DFT results

crystal; symmetry; case; theory; remark; result
(101) α-cristobalite SiO2 bearing 4.9 NH2 groups per nm²; -; etch step (*O)3Si(NH2) + HCl(g) → (*O)3SiCl + NH3(g) (HCl replacing NH2), 1.63 nm² cell; r2SCAN+rVV10; "the saddle covers only a later part of the step; the surface is metastable, as it has a lower form"; ZPE correction to the transition-state energy relative to the separated reactants 0.16 eV
non-crystalline Al2O3 with F, in reconstructed form; -; one impact of a neutral 25 eV Ar atom, incident along the normal, on a line that passes 1.32 Å from F 0.7 Å above the top and 1.45 Å from Al 0.5 Å below the top, slab at 0 K, depths below the host's highest atom, negative above it; r2SCAN molecular dynamics; "one trajectory, not a mean; a learned potential made the glass"; "slab KE at t = 37 fs 7.49 eV; slab KE at t = 42.1 fs 9.94 eV; slab KE at t = 72.7 fs 7.79 eV; slab KE at t = 108.1 fs 8.32 eV; slab KE at t = 122.8 fs 9.03 eV; slab KE at t = 153.3 fs 9.93 eV"
zinc-blende AlP; F-43m; Bi on Al's site, with the pure elements as reservoirs; rev-vdW-DF2 with HSE06 band edges; not checked against measurements; "defect formation enthalpy with the Fermi energy at midgap 3.03 eV; favored charge state for the Fermi level at the gap center 1 e"
Ni(tmeda)Cl2 adsorbed on Al/Ni-terminated NiAl(110) precovered with 3.0 CH3CH(CH2)CH3 per nm²; -; 1.64 nm² cell, tmeda: tetramethylethylenediamine; RPBE//rev-vdW-DF2; "the same calculation in rev-vdW-DF2 missed its lab check on clean surfaces; may be bound too weakly, as this method favours another spin"; "adsorption energy E_ads (negative = bound) 0.80 eV; change in E_ads with respect to the pristine surface (positive = less strongly bound) 0.88 eV"
monoclinic HfO2; -; substitutional Tc on the Hf site, charge state +3; DFT-r2SCAN; "such values missed their lab check, which had only other elements; the frozen core may make Hf's shifts 10 to 20% too large"; "initial-state Hf 4f core-level binding-energy shift relative to the perfect crystal (single atom 3.4 Å from the defect center, lower value of the 2 inequivalent sites at that distance) 0.63 eV; initial-state chemical shift of the hafnium 4f binding energy, referenced to the perfect lattice, for the atom with the higher value of 2 distinct kinds lying 3.4 Å from the centre of the defect 0.75 eV; initial-state ΔBE(Hf 4f) w.r.t. perfect crystal (one atom at r = 3.5 Å from defect center, 3rd highest value of 3 site types at this r) 0.45 eV; Hf 4f binding-energy shift from the defect-free crystal in the initial-state approximation (average of 2 atoms 3.5 Å from the defect center, 2nd highest shift of 3 distinct groups at that distance) 0.54 eV; initial-state Hf 4f core-level binding-energy shift relative to the perfect crystal (single atom 3.5 Å from the defect center, highest value among 3 inequivalent sites at that distance) 0.66 eV; Hf 4f initial-state CLS (binding-energy scale, perfect-crystal reference) of one atom at a distance of 3.6 Å from the defect centre 0.57 eV"
MFM capacitor at 0 V (ferroelectric: Pca21 Hf0.5Zr0.5O2 (111), both electrodes: Pt (111)); -; 6 cation planes thick, ordered alloy, fcc Pt strained to fit the film, abrupt single-domain model, polarization counted from cubic fluorite, with Ta in place of all the outermost cations and 1/2 O added for each outermost cation at its top interface; LDA on r2SCAN+rVV10 geometries; "not checked against measurements; an electrode reconstructed; such voltages were far off in lab checks, mostly with the wrong sign"; built-in voltage (Φ_Bn,top − Φ_Bn,bottom)/q at D = 0 -0.31 V
β-Si3N4(0001) with 6.0 NH2/nm² and 6.0 NH/nm²; -; band of the Si-N stretch of NH2 bonded to Si (2 modes per cell) at the reacting site before the step N-H* + SiMe3Cl → N-SiMe2Cl* + CH4, 1.5 nm² cell; DFT-PBEsol; "not checked against measurements; rough, from few k-points"; I_IR per cell (in-plane, x + y) 250 km/mol
O vacancy near an interface of the HfO2/SiO2/Si(001) stack; -; 0.1 Å into the amorphous HfO2 from interface 3, the second interface of SiO2 with HfO2, at a site bonded to 2 Hf + 1 Si; DFT-r2SCAN; "one site in one model; a metastable level in HSE06; a lower structure may be missing; the same calculation in HSE06 missed its lab check"; energy of the +2/+1 charge transition level above the valence-band maximum of silicon 0.74 eV
the reaction RuH(PF3)4* → Ru(PF3)4* + H* on Ru(0001); -; -; r2SCAN+rVV10//rev-vdW-DF2; "the same calculation in rev-vdW-DF2 missed its lab check; a bond is so stretched that an adsorbate may be little more than its pieces"; barrier height from the adsorbed reactant to the transition state 0.07 eV
amorphous Al2O3/amorphous InGaZnO4 heterostructure; -; "Al atom (bonded to 3 O at 1.73 to 1.74 Å and 1 Cl at 2.18 Å; bonded to the added Cl; 3.9 Å into the amorphous Al2O3 from the interface) at an O vacancy with added Cl (charge +1; 2.1 Å into the amorphous Al2O3 from the interface) in a stack"; HSE06 ΔSCF; "atoms' shifts narrowly missed their lab check; one small model of the interface; includes a wider rearrangement of the stack; the frozen core made Al's shifts 12% off in test molecules"; ΔBE(Al 2p) vs. the interior mean of defect-free amorphous Al2O3 0.34 eV
Ge(100)-(2×1):H, one H per surface dimer atom; -; reaction Ge-H* + AlMe3 → Ge-Me* + AlHMe2 (ligand's swap with surface hydrogen), 1.28 nm² cell; rev-vdW-DF2//r2SCAN+rVV10; not checked against measurements; "activation barrier relative to the adsorbed state 0.93 eV; apparent barrier referenced to separated reactants 0.41 eV; barrier for the back reaction of the adsorbed products 0.80 eV; max(E_j − E_i) over all states i and later states j of the reaction path, including the desorbed state 0.93 eV"
clean Al(110) surface after addition of 2.2 O/nm²; -; recoil ejection of O from the surface, kick along the outward normal to the O atom, which has 3 O-Al bonds to the surface and is outermost, 0.90 nm² cell at 0 K; r2SCAN molecular dynamics; "this method missed its lab check on differences between elements' cohesive energies; from the kinematics of one elastic head-on hit from behind, so not a sputtering threshold"; "lowest helium-ion bombardment energy capable of producing the threshold recoil 14.4 eV; lowest neon-ion bombardment energy capable of producing the threshold recoil 9.32 eV; lowest argon-ion bombardment energy capable of producing the threshold recoil 11.3 eV; lowest krypton-ion bombardment energy capable of producing the threshold recoil 17.1 eV; lowest xenon-ion bombardment energy capable of producing the threshold recoil 23.7 eV; threshold incident electron energy E_th for knock-on ejection 63.1 keV"
4H-SiC; P63mc; As on Si's site next to Cl on C's site, on the hexagonal site of C and the hexagonal site of Si, net spin 1 μB at charge +1 and 0 μB at charge 0; DFT-r2SCAN; depends on the cell's size; "mass-weighted displacement ΔQ between charge states +1 and 0 0.95 amu^½ Å; ΔR_max between charge states +1 and 0 0.13 Å"
tantalum nitride (TaN); P-62m; Mn at an interstitial site (Mn_i); DFT-r2SCAN; -; "partial charge on manganese from Bader analysis -0.40 e; Mn magnetic moment 0 Bohr magnetons; V_rel 16.0 Å³; minimum Mn-N distance 2.09 Å; minimum Mn-Ta distance 2.19 Å"
clean Ir(111) surface; -; W atom (bonded to 4 N, and to Ir of the surface) of intact adsorbed W(NtBu)2(NMe2)2, coverage 0.63 per nm²; r2SCAN on r2SCAN+rVV10 geometries; -; "W Bader charge (ground state) 2.20 e; Bader charge on core-ionised W, counting the hole's positive charge 1.81 e; adsorbate Bader electron gain in the core-hole state (overstates charge transfer) 1.00"
Si0.5Ge0.5(100)-(2×1), with one H on each dimer atom; -; etch step (*Ge)2(*SiH)Ge• + CCl4(g) → (*Ge)2(*SiH)GeCl + CCl3(g) (the dangling bond taking Cl from CCl4), 1.22 nm² cell; transition-state theory on r2SCAN+rVV10; "this method missed its lab check on barriers; one random arrangement of the alloy; semilocal DFT tends to lower or remove radicals' barriers"; log10 of the forward rate per vacant site (s⁻¹) from the gas at a reactant partial pressure of 1 Torr and 600 °C 4.0
amorphous Ga2O3; -; "O atom (bonded to 3 Ga; 2.59 Å from the defect) at interstitial H (charge +1; as a hydroxyl; nearest metals Ga at 2.4 Å, Ga at 2.5 Å, Ga at 2.5 Å, Ga at 2.6 Å and Ga at 3.0 Å)"; DFT-r2SCAN; "such values missed their lab check; a learned potential made the glass"; "¹⁷O QCC (C_Q) 5.67 MHz; asymmetry parameter η of the electric field gradient tensor 0.30"
extra O atom at an interstitial site near the amorphous HfO2/amorphous InGaZn4O7 interface; -; 2.4 Å into the amorphous HfO2 from interface 1, bonded to 3 Hf + 1 O at charge +2, bonded to 4 Hf at charge -2; DFT-r2SCAN; "one site in one model; one charge is only metastable; the glass itself may hold the carrier; the defect moves or rebonds away from this site; its depth differs with its charge; the same calculation in HSE06 missed its lab check"; (+1/0) charge transition level above the VBM of amorphous InGaZn4O7 -0.37 eV
silicon-I; -; Si–Bi defect pair (Si_i–Bi_Si), charge 0, spin 1/2, about Cs symmetry, nucleus: Si with 4 Si at 2.33 to 2.41 Å, 3.22 Å from the atom with the most spin, mean of 2 alike; PBEsol on HSE06 geometries; the isotropic part lacks core polarization; "isotropic part of the ²⁹Si hyperfine tensor -17.2 MHz; ²⁹Si dipolar hyperfine coupling T (A∥ = a_iso + 2T) -0.64 MHz"
amorphous In-Zn oxide (In:Zn = 5:1); -; "O atom (bonded to 3 In; 3.37 Å from the defect) at interstitial H (charge +1; as a hydroxyl; nearest metals In at 2.6 Å, In at 2.7 Å, In at 2.8 Å, In at 2.9 Å and In at 3.1 Å)"; HSE06 on r2SCAN geometries; "such values missed their lab check; a learned potential made the glass"; ¹⁷O QCC (C_Q) 5.00 MHz
magnesium oxide (MgO); Fm-3m; substitutional Zn impurity at the Mg site (Zn_Mg), net spin 1 μB at charge +1 and 0 μB at charge 0; DFT-HSE06; -; "transition level ε(+/0) measured from the VBM 0.08 eV; transition level ε(+/0) measured down from the CBM 6.46 eV"
w-aluminum nitride; -; O–C defect pair (O_N–C_N), charge -1, spin 1/2, about Cs symmetry; DD-PBE0 on HSE06 geometries; this charge is never the stable one; "spin population summed over all Al atoms 0.60 electrons; spin population summed over all C atoms 0.00 electrons; spin population summed over all N atoms 0.29 electrons; spin population summed over all O atoms 0.10 electrons"
amorphous oxide with a metal composition of In:Ga:Zn = 4:1:1; -; "In atom (bonded to 6 O; 3.98 Å from the defect) at an O vacancy with one H 3.5 Å away (charge -1; as H on metal; the missing O was bonded to 2 In and 1 Ga; the metals nearest to the vacant site are In at 1.7 Å, In at 1.8 Å, In at 2.1 Å, In at 3.0 Å and In at 3.6 Å)"; DFT-r2SCAN; "such values missed their lab check, which had only other elements; a learned potential made the glass; it may ionize in a larger cell; metals trap two of the electrons, and in HSE06 such forms are almost never as stable as charge +1"; "quadrupole coupling constant C_Q of ¹¹⁵In 166 MHz; asymmetry parameter η of the electric field gradient tensor 0.85"
HfZrO4; Pc; Sc on Hf's site next to a vacancy of O, on the O site with 2 Hf + 1 Zr neighbours at a mean 2.11 Å, net spin 0 μB at charge +1 and 1 μB at charge 0; HISS + one-dimensional multiphonon theory with HSE06 coupling; "near or past the s-wave limit, so it only shows fast capture; such values missed their lab check badly, and real capture can be far faster"; electron capture cross-section σ_n at 300 K via direct multiphonon emission, defect charge q = +1 before capture 2.5e-14 cm²
Ni incorporated on the Si sublattice where Si-terminated CoSi2(111) meets β-Si3N4(0001) in a coincidence lattice; -; one solute atom per 0.49 nm², matched at 4:1 surface cells, rotated by 0°, Si3N4 strained by -1.2% and -1.2%; RPBE; "not checked against measurements; an idealized interface, with no sites tried inside the Si3N4; depends on the coverage, as the cell is narrow"; solute binding energy at the most stable site relative to a substitutional site in bulk CoSi2, negative if bound -0.33 eV
amorphous indium gallium oxide with an atomic In:Ga ratio of 3:1; -; "O atom (bonded to 3 In and 1 Ga; to 3 In without the defect; 2.47 Å from the defect) at an O vacancy with one H 2.6 Å away (charge -1; as H on metal; the missing O was bonded to 3 In; the metals nearest to the vacant site are In at 1.6 Å, In at 2.2 Å, In at 2.5 Å, In at 2.8 Å and Ga at 3.0 Å)"; LAK on r2SCAN geometries; "such values missed their lab check; a learned potential made the glass; it may ionize in a larger cell; metals trap two of the electrons, and in HSE06 such forms are almost never as stable as charge +1"; ¹⁷O QCC (C_Q) 2.35 MHz
dissociation of adsorbed H2O into adsorbed OH and H on Mo(110) with 1.7 preadsorbed ethylbenzene molecules per nm²; -; 1.75 nm² cell, PhEt: ethylbenzene; RPBE//rev-vdW-DF2; "the search may have missed a lower arrangement of the layer; the clean surface's cell may differ in width"; coverage-induced shift of the transition-state energy from its clean-surface value, both relative to the gas phase 0.39 eV
amorphous indium gallium oxide with an atomic In:Ga ratio of 2:1; -; "In atom (bonded to 7 O; to 6 O without the defect; 3.98 Å from the defect) at interstitial H (charge -1; as H on metal; nearest metals In at 1.8 Å, Ga at 2.5 Å, Ga at 2.8 Å, Ga at 2.9 Å and Ga at 3.0 Å)"; DFT-r2SCAN; "not checked against measurements; a learned potential made the glass; usually not the lowest form at this charge; includes a lasting rearrangement of the glass; without the cell's charged background, about 0.2 eV higher per unit of positive charge; with the core hole its sign may differ"; "initial-state In 1s binding energy relative to the average for indium in the defect-free film 0.22 eV; In 1s binding energy shift without final-state effects, relative to the same atom in the absence of the defect 0.33 eV"
reaction Co(EtCp)2* → Co(EtCp)* + (EtCp)* on Si-terminated CoSi2(111) precovered with 16.1 Si per nm²; -; 1.49 nm² cell; harmonic transition-state theory on optB88-vdW//rev-vdW-DF2; "the same calculation in rev-vdW-DF2 missed its lab check on clean surfaces' barriers; DFT didn't follow the whole path; may be too fast, as any rise to the separated fragments isn't counted"; "log10(k_f/s⁻¹) at 200 °C -3.5; log10(k_f/s⁻¹) at 300 °C -0.4; log10(k_f/s⁻¹) at 400 °C 1.8; log10 γ at 300 °C, γ = reaction probability per gas-surface collision -4.7"
reaction Rh(acac)(cod)* → Rh(cod)* + acac* on Rh(211) precovered with 5.6 CH3 per nm²; -; 1.78 nm² cell, acac: acetylacetonate, cod: 1,5-cyclooctadiene; r2SCAN+rVV10//rev-vdW-DF2; "the same calculation in rev-vdW-DF2 missed its lab check on clean surfaces' barriers; the barrier may be too high, as the path starts above the reactants' lowest state; the clean surface was searched harder than the layer; DFT didn't follow the whole path; the slab's lower magnetic state isn't used"; coverage-induced shift of the transition-state energy from its clean-surface value, both relative to the gas phase 2.81 eV
hydroxylated anatase TiO2(001), with 4.7 terminal OH per nm²; -; "reaction O-TiCl3* + O → O-TiOCl2* + Cl (ligand's substitution by a radical; following O-H* + TiCl4 → O-TiCl3* + HCl; the grafted Ti is bonded to one O and one OH of the surface), 1.28 nm² cell"; ωB97M-V//r2SCAN+rVV10; not checked against measurements; energy of reaction between isolated reactants and isolated products -0.10 eV
aqueous conversion of [Ta(C6H6NO6)(OH)2(H2O)] (pentagonal bipyramidal, singlet, ligand bound by 1 amine N and 3 carboxyl O) to [Ta(C6H6NO6)(OH)2] (octahedral, singlet, ligand bound by 1 amine N and 3 carboxyl O); -; "balanced by liquid water; ligand, in any protonation state: nitrilotriacetate"; PBE0-D3(BJ)/SMD//B3LYP-D4 with no outer waters; not checked against measurements; ΔG°(25 °C) 6.8 kJ mol⁻¹